With DFT (r2SCAN), we obtain for ZrV2Ru3 [P4/mmm] a resistivity at 300 K of 42.1 μΩ cm.